- gallium mononitride (GaN), In-Zn pair (In_Ga–Zn_Ga), charge 0, spin 1/2, about Cs symmetry, nucleus: Ga with 4 N at 1.91 to 1.95 Å, 3.8 Å from the atom with the most spin, mean of 2 alike: HSE e²qQ/h for ⁶⁹Ga -7.51 MHz, ηQ 0.23, spin density integrated over the atom's Voronoi cell -0.002 electrons, s-orbital spin population in the atom's PAW sphere -0.002 electrons, PAW-sphere p spin population of the atom -0.003 electrons, Nd↑ − Nd↓ in the atom's PAW sphere 0.003 electrons